Simulation summary

DFT (r2SCAN) run on LiPd2Be15 (P3m1) finished: atomic volume = 8.9 Å3/atom
HSE06+D3 run on rhombohedral CdPbTeSe (No. 160) finished: calculated smallest direct gap = 1.36 eV, ρ = 8.10 g/cm3